Simulation summary

Compound	Symmetry	Case	Method	Remark	Result
VNb$_{2}$TaC$_{4}$	#123	-	HSE03	doubtful: the cells may differ in a second way, such as a distortion that only some of them made, so their differences needn't come from the stated change	electronic DOS in a window of about ±0.4 eV centered on the Fermi energy 0.388 states/eV per atom
(110)-oriented Pd$_{2}$GeSi surface	#99	9.6 Å film	r²SCAN+rVV10	-	workfunction 4.77 eV
Be3HgZn2Te6	P3m1	neutral Te vacancy (next to 3 Be and 1 Zn), 36-atom cell, from the pure elements	PBEsol	-	defect formation enthalpy ΔH$_{f}$ 3.70 eV
V$_{12}$Ge$_{3}$As	#202	-	LDA	doubtful: it includes the strain energy of another functional's geometry	ΔH$_{f}$ -0.41 eV/atom
Li2MnTeO6	C2	(100) surface, 4.7 Å film	r2SCAN	-	largest single-site spin moment (m$_{max}$) 2.374 μB
3R-CuAlO$_{2}$	-	Cu-site Pb (Pb$_{\mathrm{Cu}}$), 25% Pb	r2SCAN	-	a 2.855 Å; c lattice constant 17.95 Å; average distance from the dopant site to its 2 nearest neighbors 2.230 Å; volume change per atom 6.693 %
Fe6CoPd	R-3m	Ru substituting for Fe (next to 1 Co, 10 Fe and 3 Pd), 1 in 24	r2SCAN	-	electronic DOS in a window of about ±0.4 eV centered on the Fermi energy 0.551 states/eV per atom; DOS spin polarization near E$_{F}$ -48.24 %; net spin magnetisation per cell 75.07 μB; largest single-site spin moment (m$_{max}$) 3.100 μB
Y3CBi	P63/mmc	(10-10) surface, 11.7 Å film	r2SCAN	-	electronic DOS in a window of about ±0.2 eV centered on the Fermi energy 0.804 states/eV per atom
Ag2AlTe3	Cc	(010) surface, 6.6 Å film	r²SCAN+SOC	-	workfunction 5.64 eV
(110)-oriented Ag$_{9}$Cu surface	#12	11.2 Å film	PET-OMAD-S (machine-learned potential)	-	surface energy per unit area 1.25 J/m2
(110)-oriented La$_{3}$Cu surface	#123	10.3 Å film	LDA	-	calculated band gap E$_{g}$ 0.00 eV
(11$\bar{2}$0)-oriented HgInPSe surface	#160	8.4 Å film	r2SCAN	-	E$_{vac}$ − E$_{VBM}$ 5.67 eV